DFT-HSE06 gives the Cd_Sn defect in rutile SnO2 (charge -1, spin 1/2, about C2h symmetry) a N↑ − N↓ summed over all Cd atoms of 0.14 electrons, a N↑ − N↓ summed over all O atoms of 0.87 electrons and a N↑ − N↓ summed over all Sn atoms of -0.01 electrons.